DFT results

(100) tetragonal Ru₂LaGe₂ surface (I4/mmm), 4.3 Å thick film / GGA-PBEsol / electron work function: 4.22 eV
PtAgCu2 (P4/mmm), (110) surface, 5.9 Å film / r²SCAN+SOC / electron work function: 4.86 eV
PbMn2O6 (P-31m), (11-20) surface, 7.4 Å film / LDA (remark: not the ground state) / electron work function: 6.24 eV
(001) NaCl-type NpAs surface, 11.4 Å thick film / PBEsol+SOC / electron work function: 3.78 eV
NiHfAs2, (100) film, about 10 Å thick (on the ordered crystal's own axes) / GGA-PBEsol / electron work function: 4.47 eV
(100) α-PdTi surface, 6.8 Å thick film / r²SCAN (remark: doubtful) / electron work function: 4.03 eV
CoRh₂W, (100) thin film, ~8 Å slab cut parallel to {0001} of the hexagonal parent structure, with Mo occupying the outermost Co sites / HISS (remark: doubtful) / electron work function: 5.39 eV
(110) tetragonal Al₅Cu₃NiCo surface (P4mm), 6.2 Å thick film / r²SCAN+rVV10 / electron work function: 4.82 eV